{"compound": "monoclinic HfO2", "space_group": "P21/c", "system": "Mo on Hf's site, charge -3, spin 1/2, about C1 symmetry, nucleus: O with 3 Hf at 2.08 to 2.14 Å, 2.77 Å from the atom with the most spin", "method": "r2SCAN on HSE06 geometries", "remark": "this charge is never the stable one; in a test radical the isotropic part was over 25% off the all-electron value", "a_iso(¹⁷O) [MHz]": -20.4, "¹⁷O dipolar hyperfine coupling T (A∥ = a_iso + 2T) [MHz]": -3.37}
{"compound": "alpha-quartz SiO2", "space_group": "P3221", "system": "F on O's site next to Sn on Si's site, charge 0, spin 1/2, about C1 symmetry, nucleus: O with 2 Si at 1.62 to 1.63 Å, 2.75 Å from the atom with the most spin", "method": "HSE", "a_iso(¹⁷O) [MHz]": -74.5, "¹⁷O dipolar hyperfine coupling T (A∥ = a_iso + 2T) [MHz]": -9.53, "quadrupolar coupling constant χ of oxygen-17 [MHz]": -5.32, "electric field gradient asymmetry parameter": 0.40, "∫(ρ↑ − ρ↓) dV over the atom's Voronoi cell [electrons]": 0.087, "spin-up minus spin-down s occupation in the atom's PAW sphere [electrons]": 0.008}
{"compound": "InGaZnO4", "space_group": "P2/m, #10", "system": "F_i–F_O center, Ga and Zn ordered in rows, charge +1, spin 1/2, on the O site with 2 Ga and 2 Zn at a mean 1.99 Å, about C1 symmetry, nucleus: O with 1 Ga at 1.81 Å and 2 Zn at 2.11 to 2.13 Å, with the most spin", "method": "r2SCAN on HSE06 geometries", "remark": "in a test radical the isotropic part was over 25% off the all-electron value", "a_iso(¹⁷O) [MHz]": -72.5, "¹⁷O dipolar hyperfine coupling T (A∥ = a_iso + 2T) [MHz]": -73.3}
{"compound": "alpha-Al2O3", "space_group": "R-3c, #167", "system": "H_i–Mg_Al center, charge -1, spin 1/2, about C3 symmetry, nucleus: O with 3 Al at 1.82 to 1.91 Å and 1 Mg at 1.99 Å, 2.1 Å from the atom with the most spin, mean of 3 alike", "method": "PBEsol on HSE06 geometries", "remark": "this charge is never the stable one", "a_iso(¹⁷O) [MHz]": -30.6, "¹⁷O dipolar hyperfine coupling T (A∥ = a_iso + 2T) [MHz]": -8.50, "∫(ρ↑ − ρ↓) dV over the atom's Voronoi cell [electrons]": 0.049}